Calculated properties

ZnNaP (P6$_3$/mmc) by hybrid DFT (HSE06) → calculated density 3.255 g/cc, mean NN distance 2.612 angstrom, unit cell dimension a 4.037 angstrom, c 8.630 angstrom, average nearest-neighbor distance at the 12-coordinate Na site 3.176 angstrom